Q: What does r2SCAN+rVV10 give for SrPtSb (P-6m2)?
A: The average volume per atom is 26.5 Å³/atom.

Task: estimate the r2SCAN+rVV10 result for the (103) face of Ba₂GaN₂ (I4/mmm) (remark: perhaps lowered by a distortion).
Answer: surface energy γ 0.46 J/m²

Task: estimate the DFT (r2SCAN) result for Li₂NiGeO₄ (P4₁22).
Answer: compression modulus 144 GPa

Task: estimate the DFT (r2SCAN) result for the (114) face of Pt₂Be₂Tl (I4/mmm) (remark: perhaps lowered by a distortion).
Answer: surface energy γ 0.37 J/m²

Q: What does hybrid DFT (HSE06) give for BiAsSe3 (Pnma)?
A: The calculated direct band gap is 1.07 eV and the calculated energy gap including spin-orbit interaction is 0.94 eV.

Q: What does r2SCAN+rVV10 give for Sn₃SbTe₂ (P3̄m1)?
A: The formation energy is -0.17 eV atom⁻¹.

Q: What does DFT (r2SCAN) give for Zr2Te (Pnma)?
A: The compression modulus is 111 GPa.

Q: What does DFT (r2SCAN) give for Hf₂IrCuSn₂ (P4̄m2)?
A: The formation energy is -0.64 eV atom⁻¹.

Q: What does rev-vdW-DF2 give for NBrO₃ (P2₁2₁2₁)?
A: The net magnetic moment μ is 0.00 μ_B/atom.

Q: What does DFT (PBEsol) give for Mo₄BP₃ (P6₃/mmc)?
A: The net magnetic moment μ is 0.00 μ_B/atom.

Q: What does DFT (r2SCAN) give for Pd₂MoO₄ (C2/c)?
A: The compression modulus is 104 GPa.

Task: estimate the r2SCAN+rVV10 result for the (021) surface of SOF2 (Pmn21).
Answer: surface energy γ 0.17 J/m²

Task: estimate the DFT (PBEsol) result for SrC₆F (P6̄m2).
Answer: minimum eigenvalue of the electron-phonon resistivity tensor ρe-ph at 300 K 5.05 μΩ cm, ρ_max/ρ_min over crystal directions 12.06, electron-phonon resistivity at 77 K in the Ziman approximation 1.06 μΩ cm, temperature coefficient of the phonon-limited resistivity at 300 K 0.537 % per K, τ_Drude(300 K) 29.4 fs and plasma frequency (PBEsol) 4.78 eV

Task: estimate the DFT-LDA result for the (001) face of Sc₆Mg₂Zn (I4/mmm).
Answer: surface energy γ 1.03 J/m²

Q: What does hybrid DFT (HSE06) give for Sc₃SbSe₆ (C2/m)?
A: The calculated direct band gap is 2.31 eV and the ρ is 4.70 g cm⁻³.

Task: estimate the DFT (r2SCAN) result for Ti2Ta2O9 (I41/amd).
Answer: net magnetic moment μ 0.00 μ_B/atom